{"formula": "Si2GeSn", "sg": "P-4m2, tetragonal", "case": "neutral germanium antisite on the tin site, 32-atom supercell, referenced to the pure elements", "xc": "AM05", "remark": "doubtful: it includes the strain energy of another functional's geometry", "formation energy [eV]": -0.12}
{"formula": "BiSb3Se2Te4", "sg": "Cm", "case": "neutral Te vacancy (site 3 of 4), 30-atom cell, from the pure elements", "xc": "PBE+D3(BJ)", "formation energy [eV]": 1.73}
{"formula": "ThPt2Si2", "sg": "P4/nmm", "case": "neutral Th-on-Pt antisite (4-fold site), 30-atom cell, from the pure elements", "xc": "MACE-MPA-0 (machine-learned potential)", "formation energy [eV]": 3.37}
{"formula": "MoNbTe4", "sg": "P-6m2, hexagonal", "case": "neutral interstitial hydrogen atom, 24-atom supercell, referenced to the pure elements", "xc": "rVV10", "formation energy [eV]": -0.76}
{"formula": "PdIrGe", "sg": "P4/nmm, tetragonal", "case": "neutral iridium monovacancy, 24-atom supercell, referenced to the pure elements", "xc": "MACE-MPA-0 (machine-learned potential)", "remark": "doubtful: the cell's symmetry or starting geometry may have kept it from a lower structure", "formation energy [eV]": 0.10}
{"formula": "MoVN2", "sg": "P63/mmc, hexagonal", "case": "neutral molybdenum monovacancy, 32-atom supercell, referenced to the pure elements", "xc": "DFT (LDA)", "formation energy [eV]": 2.88}
{"formula": "LiH2N", "sg": "C2", "case": "neutral Li vacancy (4-fold site), 32-atom cell, from the pure elements", "xc": "DFT-PBE", "formation energy [eV]": 3.55}
{"formula": "rock-salt tin monophosphide", "sg": "Fm-3m, cubic", "case": "neutral tin monovacancy, 32-atom simulation cell, P-rich chemical potentials", "xc": "DFT-PBE", "remark": "doubtful", "formation energy [eV]": 1.37}
{"formula": "Nb2CN", "sg": "Imm2, orthorhombic", "case": "neutral niobium monovacancy, 32-atom supercell, referenced to the pure elements", "xc": "DFT-r2SCAN", "remark": "doubtful: it includes the strain energy of another functional's geometry", "formation energy [eV]": 4.29}
{"formula": "Zr3NbN4", "sg": "Cmmm", "case": "neutral O interstitial, 32-atom cell, from the pure elements", "xc": "r2SCAN+rVV10", "remark": "doubtful: it includes the strain energy of another functional's geometry", "formation energy [eV]": -0.13}
{"formula": "SnGe3Si2N8", "sg": "Pm, monoclinic", "case": "neutral tin antisite on the silicon site (site 2 of 2), 42-atom supercell, referenced to the pure elements", "xc": "DFT (LDA)", "remark": "doubtful: it includes the strain energy of another functional's geometry", "formation energy [eV]": 3.76}
{"formula": "Ti3Se4", "sg": "P63/m, hexagonal", "case": "neutral selenium monovacancy (6-fold site), 28-atom simulation cell, Ti-rich chemical potentials", "xc": "PET-OMat-S (machine-learned potential)", "formation energy [eV]": 1.50}